Compound, Case, Theory, Energy relative to the unstrained cell [meV/atom], "Mean in-plane stress, positive in tension [GPa]"
fluorite-type AuIn₂, -3% equibiaxial strain in (001), CHGNet 0.3.0 (machine-learned potential), 2.648, -0.485